Calculated properties

| compound | space group | case | method | remark | result |
|---|---|---|---|---|---|
| rhombohedral ordered Mg<sub>0.25</sub>Cd<sub>0.25</sub>Zn<sub>0.5</sub>Te | R3m, rhombohedral | (11-20) surface plane, 6.6 Å thick film | PBEsol | - | ionization potential 5.34 eV |
| monoclinic RbIn<sub>5</sub>S<sub>8</sub> | C2/m, monoclinic | - | r2SCAN | - | calculated widest gap near the Fermi level 1.926 eV; calculated gap between filled and empty levels 1.926 eV |
| monoclinic TiPt<sub>3</sub>S<sub>3</sub>Se<sub>5</sub> | Cm, monoclinic | Te<sub>Se</sub> (site 5 of 5), 1 out of 10 | rVV10 | doubtful: it relaxed to a cell whose proportions differ from the given one's by over 8% | density of states within about 0.4 eV of the Fermi level 0.242 states/eV per atom |
| tetragonal Cu<sub>3</sub>Sn | I4/mmm, tetragonal | Ni<sub>Cu</sub> (site 2 of 2), 1 out of 24 | r2SCAN | - | lattice constant a 3.865 Å; lattice constant c 7.455 Å; mean distance from the doped site to its 12 nearest neighbours 2.689 Å; change in volume per atom -0.723 % |
| trigonal SrAg<sub>2</sub>S<sub>2</sub> | P-3m1, trigonal | - | HSE06 | - | calculated widest gap near the Fermi level 1.833 eV; calculated gap between filled and empty levels 1.833 eV |
| monoclinic VMoAs<sub>4</sub> | Cm, monoclinic | (010) surface plane, 8.2 Å thick film | LDA | - | density of states within about 0.2 eV of the Fermi level 0.458 states/eV per atom |
| hexagonal Na<sub>2</sub>AgAuTe<sub>2</sub> | P-6m2, hexagonal | (11-20) surface plane, 7.0 Å thick film | HSE06 | - | ionization potential 5.53 eV |
| Pd5Cu2Sb | Fmmm | neutral Sb-on-Cu antisite (site 1 of 2), 32-atom cell, from the pure elements | HSE06 | doubtful: it includes the strain energy of another functional's geometry | formation energy -1.15 eV |
| rhombohedral Rb<sub>3</sub>SbF<sub>6</sub> | R3, rhombohedral | Sn<sub>Sb</sub>, 1 out of 4 | HSE06 | doubtful | calculated widest gap near the Fermi level 2.600 eV |
| tetragonal Zr<sub>2</sub>Sn | P4/nmm, tetragonal | (100) surface plane, 10.2 Å thick film | SCAN+rVV10 | doubtful: it includes the strain energy of another functional's geometry | surface energy 2.01 J/m² |
| orthorhombic SrThBr<sub>6</sub> | Pmma, orthorhombic | two-dimensional structure, 2 monolayers | HLE17 | - | ionization potential 8.25 eV |
| trigonal Mg<sub>3</sub>Cd<sub>3</sub>S<sub>4</sub>Te<sub>2</sub> | P3m1, trigonal | Bi<sub>Te</sub> (next to 1 Cd and 3 Mg), 1 out of 8 | PET-OMat-S (machine-learned potential) | - | substitution energy 2.30 eV |
| Nb5Se4 | I4/m | Br substituting for Se, 1 in 12 | SevenNet-l3i5 (machine-learned potential) | - | substitution energy 1.06 eV |
| trigonal Co<sub>7</sub>Ni<sub>2</sub> | P-31m, trigonal | - | PBEsol | - | density of states within about 0.4 eV of the Fermi level 1.096 states/eV per atom; spin polarisation near the Fermi level -60.59 %; largest spin moment on one atom 1.734 μB |
| hexagonal NaLa<sub>2</sub>C<sub>3</sub>O<sub>9</sub>F | P-6m2, hexagonal | B<sub>C</sub> (site 1 of 2), 1 out of 9 | DSH | - | calculated widest gap near the Fermi level 5.072 eV; calculated gap between filled and empty levels 3.542 eV; net spin moment of the cell 1 μB; largest spin moment on one atom 0.285 μB |
| tetragonal Pt<sub>4</sub>Ni | I4/m, tetragonal | (110) surface plane, 8.6 Å thick film | r2SCAN | - | surface energy 2.27 J/m² |
| CsAg3Se2 | C2/m | (100) surface, 15.2 Å film | sX-LDA | - | ionization potential 4.41 eV |
| Y6In5Ga | Cmmm | (100) surface, 7.8 Å film | r2SCAN | - | surface energy 0.97 J/m² |
| monoclinic RaS<sub>2</sub> | C2/c, monoclinic | As<sub>S</sub>, 1 out of 16 | HSE06 | - | lattice constant a 9.566 Å; lattice constant b 4.922 Å; lattice constant c 9.332 Å; mean distance from the doped site to its nearest neighbour 2.218 Å; change in volume per atom 1.164 % |
| monoclinic Cu<sub>2</sub>CdSiS<sub>2</sub>Se<sub>2</sub> | C2, monoclinic | Ga<sub>Cd</sub>, 1 out of 4 | PBEsol | - | substitution energy 0.73 eV |
| NbO2I | - | Br substituting for I in a sheet, 12.5% Br | HSE06 | - | calculated widest gap near the Fermi level 1.971 eV; calculated gap between filled and empty levels 1.971 eV |
| cubic YRuIn<sub>3</sub> | Pm-3m, cubic | neutral In<sub>i</sub>, periodic cell with 30 atoms | r2SCAN | - | density of states within about 0.4 eV of the Fermi level 0.363 states/eV per atom |
| Co2PtNi3Al6 | P2/m | (100) surface, 6.1 Å film | r2SCAN+rVV10 | doubtful | density of states within about 0.2 eV of the Fermi level 0.414 states/eV per atom; spin polarisation near the Fermi level -15.10 % |
| orthorhombic TaRuPtPd | Pmmm, orthorhombic | neutral V<sub>Pd</sub>, periodic cell with 32 atoms | BEEF-vdW | - | density of states within about 0.4 eV of the Fermi level 0.637 states/eV per atom |